First-principles data

With r²SCAN, we obtain for the (021) surface plane of orthorhombic magnesium sulfate (No. 62) (terminated by 0.5 O (out of MgSO₂) over half a layer of O, half a layer of O, MgSO₁.₅ (out of MgSO₂) and O) an O surface-atom displacement along the outward normal, referenced to the slab center of -0.42 Å.
With r²SCAN+U, we obtain for the (001) surface plane of triclinic FeB₂O₄ (No. 2) (terminated by O over B) an O surface-atom displacement along the outward normal, referenced to the slab center of -0.03 Å.
Calculations on the (130) surface plane of orthorhombic Mg₂Au₃Al (No. 65) (terminated by half a layer of Au over Au and Mg₂Al) with r²SCAN yield an Au surface-atom displacement along the outward normal, referenced to the slab center of -0.32 Å.
With r²SCAN, we obtain for the (100) surface plane of orthorhombic Nd₃Cu₄Ge₄ (No. 71) (terminated by Nd₃Cu₄Ge₄ over Nd₃Cu₄Ge₄) a Nd surface-atom displacement along the outward normal, referenced to the slab center of -0.01 Å, a Cu surface-atom displacement along the outward normal, referenced to the slab center of -0.23 Å and a Ge surface-atom displacement along the outward normal, referenced to the slab center of 0.08 Å.
With r²SCAN, we obtain for the (112) surface plane of monoclinic CaSi(PO₄)₂ (No. 12) (terminated by O over O and P) an O surface-atom displacement along the outward normal, referenced to the slab center of 0.68 Å.
With r²SCAN, we obtain for the (111) surface plane of orthorhombic BaAuSeF (No. 67) (terminated by half a layer of Au over Se) an Au surface-atom displacement along the outward normal, referenced to the slab center of 0.09 Å.
With r²SCAN, we obtain for the (011) surface plane of orthorhombic BaSr₂FeO₅ (No. 71) (terminated by half a layer of Ba over O) a Ba surface-atom displacement along the outward normal, referenced to the slab center of -0.30 Å.
Calculations on the (101̄1) surface plane of A-gadolinium oxide (terminated by half a layer of O over Gd) with r²SCAN yield an O surface-atom displacement along the outward normal, referenced to the slab center of -0.56 Å.
Calculations on the (100) surface plane of monoclinic Li₄P₂O₈·4H₂O (No. 14) (terminated by H over LiO) with r²SCAN yield a H surface-atom displacement along the outward normal, referenced to the slab center of 0.15 Å.
With r²SCAN, we obtain for the (112̄0) surface plane of rhombohedral Cu₃VTeS₃ (No. 160) (terminated by Cu over S) a Cu surface-atom displacement along the outward normal, referenced to the slab center of -0.46 Å.
With r²SCAN, we obtain for the (001) surface plane of orthorhombic Y₂AgSe (No. 63) (terminated by Y₂AgSe over Y₂AgSe) an Ag surface-atom displacement along the outward normal, referenced to the slab center of 0.14 Å and a Se surface-atom displacement along the outward normal, referenced to the slab center of 0.01 Å.
Calculations on the (010) surface plane of monoclinic Zn₂GeAs₃ (No. 9) (terminated by half a layer of Zn₂As₂ over ZnGeAs₂) with r²SCAN yield an As surface-atom displacement along the outward normal, referenced to the slab center of -0.27 Å and a Zn surface-atom displacement along the outward normal, referenced to the slab center of -0.47 Å.
Calculations on the (010) surface of SrGa2O4 (P21/c) (ending in O over 2 O) with r²SCAN yield an O surface-atom displacement along the outward normal, referenced to the slab center of -0.22 Å.
Calculations on the (100) surface plane of tetragonal YB₂C₂ (No. 127) (terminated by half a layer of Y over B) with r²SCAN yield an Y surface-atom displacement along the outward normal, referenced to the slab center of -0.20 Å.
Calculations on the (111) surface plane of L12 Ni₃Pd (No. 221) (terminated by Ni₃Pd over Ni₃Pd) with r²SCAN yield a Ni surface-atom displacement along the outward normal, referenced to the slab center of -0.05 Å and a Pd surface-atom displacement along the outward normal, referenced to the slab center of 0.05 Å.
Calculations on the (100) surface plane of orthorhombic YScPd (No. 62) (terminated by Y over Sc) with r²SCAN yield an Y surface-atom displacement along the outward normal, referenced to the slab center of -0.23 Å.
With r²SCAN, we obtain for the (010) surface plane of orthorhombic NiSbF (No. 59) (terminated by NiSbF over NiSbF) a Ni surface-atom displacement along the outward normal, referenced to the slab center of -0.69 Å, a Sb surface-atom displacement along the outward normal, referenced to the slab center of 0.06 Å and a F surface-atom displacement along the outward normal, referenced to the slab center of 0.69 Å.
With r²SCAN+U, we obtain for the (010) surface plane of monoclinic La₂TiVO₆ (No. 14) (terminated by O over O and La) an O surface-atom displacement along the outward normal, referenced to the slab center of -0.27 Å.
Calculations on the (101̄0) surface plane of hexagonal WRh₃ (No. 194) (terminated by 2 Rh over WRh) with r²SCAN yield a Rh surface-atom displacement along the outward normal, referenced to the slab center of -0.08 Å.
With r²SCAN+rVV10, we obtain for the (100) surface plane of monoclinic InTe₂Se (No. 11) (terminated by TeSe over Te) a Se surface-atom displacement along the outward normal, referenced to the slab center of 0.21 Å and a Te surface-atom displacement along the outward normal, referenced to the slab center of 0.03 Å.
Calculations on the (001) surface plane of tetragonal ThSiTe (No. 139) (terminated by Te over Th) with r²SCAN+rVV10 yield a Te surface-atom displacement along the outward normal, referenced to the slab center of 0.12 Å.
With r²SCAN, we obtain for the (110) surface plane of tetragonal MnGaSn (No. 139) (terminated by half a layer of Mn over GaSn) a Mn surface-atom displacement along the outward normal, referenced to the slab center of -0.21 Å.
Calculations on the (010) surface plane of orthorhombic sodium bifluoride (No. 58) (terminated by F over NaH) with r²SCAN yield a F surface-atom displacement along the outward normal, referenced to the slab center of -0.06 Å.
Calculations on the (100) surface plane of orthorhombic Ti₂NiP₅ (No. 62) (terminated by P over P) with r²SCAN yield a P surface-atom displacement along the outward normal, referenced to the slab center of -0.27 Å.
Calculations on the (001) surface plane of monoclinic V₇Al₄₅ (No. 12) (terminated by half a layer of Al over Al and Al) with r²SCAN yield an Al surface-atom displacement along the outward normal, referenced to the slab center of 0.13 Å.
With r²SCAN+rVV10, we obtain for the (11-20) surface of CdS (R3m) (ending in CdS over CdS) a Cd surface-atom displacement along the outward normal, referenced to the slab center of -0.45 Å and a S surface-atom displacement along the outward normal, referenced to the slab center of 0.16 Å.
Calculations on the (011̄2) surface plane of rhombohedral cerium scandium borate (No. 155) (terminated by half a layer of O over ScB, half a layer of O and O) with r²SCAN+U yield an O surface-atom displacement along the outward normal, referenced to the slab center of -0.35 Å.
With r²SCAN, we obtain for the (110) surface plane of monoclinic CaBi₂O₄ (No. 15) (terminated by Bi over CaO₃) a Bi surface-atom displacement along the outward normal, referenced to the slab center of -0.05 Å.
Calculations on the (101̄) surface plane of monoclinic AgVP₂O₇ (No. 14) (terminated by O (out of PO) over O, P (out of PO), O, O, P, 3 O, AgV, AgV, 3 O, P, O, O and PO) with r²SCAN+U yield an O surface-atom displacement along the outward normal, referenced to the slab center of -0.13 Å.
Calculations on the (101̄1) surface plane of black dioptase (copper metasilicate) (terminated by Cu over 2 O) with r²SCAN yield a Cu surface-atom displacement along the outward normal, referenced to the slab center of -0.66 Å.
Calculations on the (114) surface plane of orthorhombic Ba₃Zn₄Ge₄ (No. 71) (terminated by Ge over Ge and BaZn) with r²SCAN yield a Ge surface-atom displacement along the outward normal, referenced to the slab center of -0.19 Å.
Calculations on the (101̄0) surface plane of trigonal Ca₂VO₃ (No. 164) (terminated by CaO over VO) with r²SCAN+U yield an O surface-atom displacement along the outward normal, referenced to the slab center of -0.35 Å and a Ca surface-atom displacement along the outward normal, referenced to the slab center of -0.04 Å.